| crystal | space group | method | mean density of states in a window of roughly ±0.4 eV centred on EF [states/eV per atom] | spin polarization near the Fermi level [%] | maximum site-projected spin moment [μB] |
|---|---|---|---|---|---|
| Ni4CoMn | #25 | BEEF-vdW | 1.260 | -46.10 | 3.299 |